Calculations on randomly distributed substitutional P on Si sites in nickel monosilicide (Pnma) (12.0 per 100 lattice sites, or 24% of the Si sites, atoms at rest, averaged over directions) with LDA + Kubo-Greenwood on PBEsol geometries (remark: not checked against measurements) yield a residual electrical resistivity of 25.9 micro-ohm cm and a concentration-normalised residual resistivity of the defects of 2.2 μΩ cm per % of sites.
Calculations on a 4-atom Rh cluster on TiN(111), with a full layer of O in the places of the next N, and H on one O in three (lowest heaped or upright form) with r2SCAN+rVV10 (remark: an idealized termination) yield a min. d(Rh–Rh), intracluster of 2.33 Å, a shortest distance to a surface O atom of 2.21 Å, a q_B(cluster) of 0.62 e, a net Hirshfeld spin moment of the cluster of 6.5 μ_B and an adhesion energy relative to the free cluster frozen in its supported geometry (positive = bound) of 2.91 eV.
Calculations on H transfer to the surface, BHOC(CF3)(CHC(CF3)(O))* → BOC(CF3)(CHC(CF3)(O))* + H*, on Ir(111) with rev-vdW-DF2 (remark: this method missed its lab check; the barrier may be too low, as DFT didn't follow the whole path) yield an E_TS − E_IS, with the adsorbed reactant as initial state of 0.21 eV.
Calculations on a Si vacancy near the interface of SiO2 on Si(001) under 1.5% biaxial compression (2.1 Å into the Si from interface 1, at a site bonded to 4 Si) with TASK (remark: one site in one model; shallow levels aren't counted) yield a stable charge state at the Si VBM of 1 e and a q at E_F = E_CBM of Si of -2 e.
With DFT (PBEsol), we obtain for orthorhombic Pca21 ZrO2 in which Ce occupies 12.5% of the cation sites as a cluster of neighbouring dopants (stress-free, Zr28Ce4O64 cell, single domain, axis 1 the long one and 3 along the polarization as counted from fluorite) (remark: not checked against measurements) an elastic constant C11 of 337 GPa, an elastic constant C22 of 369 GPa, an elastic constant C33 of 362 GPa, an elastic constant C23 of 132 GPa, an elastic constant C13 of 118 GPa and an elastic constant C12 of 141 GPa.
Calculations on the gas-phase reaction CH3CH(CH3)NCCHNC(CH3)CH3 → CH3C(CH3)NCHCN + CH3CHCH3 with a collision-limit estimate on ωB97M(2)//PBE0-D3(BJ) with Lindemann falloff (remark: not checked against measurements) yield a log10 of the upper limit to the rate constant in s⁻¹ at 300 °C in 100 Pa of N2 of 3.2.
With PBEsol on r2SCAN geometries, we obtain for Ta-site Sn in amorphous Ta50N32O18 (mean over sites) (remark: not checked against measurements; a learned potential made the glass; only 2 sites gave a value; sites were chosen for an easy hop of the host's atom) a vacancy exchange barrier with a neighboring Ta vacancy of 1.05 eV and a ΔQ relative to Ta self-diffusion (ΔE_m − E_b, vacancy mechanism, E_b > 0 for attraction) of -0.81 eV.
Calculations on SiI3N(CH3)2* dissociation to N(CH3)2* and SiI3* on the silicon-terminated (021) surface of C49-phase TiSi2 (a < c < b setting) with optB88-vdW//rev-vdW-DF2 (remark: the same calculation in rev-vdW-DF2 missed its lab check; only an estimate, as no saddle converged) yield an E_TS − E_IS, with the adsorbed reactant as initial state of 1.28 eV and a TS energy vs. gas-phase reactant of 0.31 eV.
Calculations on an oxygen substitutional on nitrogen in wurtzite gallium mononitride (charge +1) with r2SCAN meta-GGA (remark: such values missed their lab check, which had only other elements) yield a Ga 2p core-electron binding energy shift ΔCEBE referenced to defect-free bulk (initial-state model, mean of 4 atoms at a distance of 2.0 Å from the defect centre) of 0.83 eV.
Calculations on the aqueous equilibrium [HfCl(OH)3(H2O)2] ⇌ [HfCl(OH)4(H2O)]⁻ + H⁺ with ωB97M-V/SMD//B3LYP-D4 with no outer waters and a literature proton hydration energy (remark: this method missed its lab check; the method's mean absolute error on like measurements is 4.1 log units) yield an acidity constant pK_a at 25 °C of 5.4 and a standard Gibbs free energy of reaction at 25 °C of 30.8 kJ/mol.
Calculations on gaseous LaF⁻ (anion of: lanthanum monofluoride) with ωB97M-V//ωB97X-D3(BJ) yield a multiplicity of the electronic ground state of 2.
With harmonic transition-state theory on RPBE//rev-vdW-DF2, we obtain for AlFI(ads) → AlF(ads) + I(ads) on RhAl(110) with mixed Al/Rh termination (remark: DFT didn't follow the whole path) a 300 °C reverse rate constant per site at unit coverages, log10(k/s⁻¹) of 7.2.
Calculations on a germanium substitutional on carbon in 3C-carborundum (neutral) with r2SCAN + T-matrix and Boltzmann transport (remark: this method missed its lab check; may not be converged in the phonon mesh) yield a κ_lat(300 K) at a defect concentration of 1×10¹⁷ cm⁻³ of 502 W/mK, a lattice thermal conductivity at room temperature for a defect concentration of 1 × 10¹⁸ cm⁻³ of 481 W/mK, a lattice thermal conductivity at room temperature for a defect concentration of 1 × 10¹⁹ cm⁻³ of 390 W/mK and a lattice thermal conductivity at room temperature for a defect concentration of 1 × 10²⁰ cm⁻³ of 222 W/mK.
Calculations on shear displacement of 1/2[1-10] across the (111) slip plane in carbon (Fd-3m) (in the shuffle set, with 10×10²⁰ free electrons per cm³) with r2SCAN meta-GGA (remark: not checked against measurements) yield a γ_usf, relaxed parallel as well as perpendicular to the slip plane of 7808 mJ/m² and a normalized displacement at the GSFE curve maximum, with sideways relaxation also allowed of 0.5.
Calculations on an O atom (bonded to 2 Ga and 2 Zn at 1.89 to 2.08 Å) in low-density a-InGaZnO4 model with ρ = 4.75 g·cm⁻³ (defect-free, quenched sample 7) with LAK on r2SCAN geometries (remark: such values missed their lab check; a learned potential made the glass) yield a ¹⁷O quadrupole coupling C_Q (eQV_zz/h) of -2.88 MHz.
With B2GP-PLYP-D3(BJ)//ωB97X-D3(BJ), we obtain for gaseous Mo(NH2)3⁻ (triplet, anion of: triamidomolybdenum) (remark: the singlet is spin-contaminated, so the true gap is probably about twice this; spin-contaminated) a triplet-to-singlet electronic energy change of 0.24 eV.